Calculated properties

At the PET-OMat-S (machine-learned potential) level, Ti2MgC (R-3m, #166) shows an atomic volume of 15.4 Å³/atom.
At the r2SCAN meta-GGA level, V4Ta3 (I4/mmm, #139) shows an atomic volume of 15.4 Å³/atom.
According to r2SCAN meta-GGA, Ga4V5 (I4/mmm, #139) ((001) in-plane biaxial strain of +1.5%) has a lattice strain perpendicular to the (001) planes of -1.729 %.
According to DFT-LDA, CuPd6Sb2 (P-62m) (remark: doubtful: it includes the strain energy of another functional's geometry) has a formation energy of -0.28 eV atom⁻¹.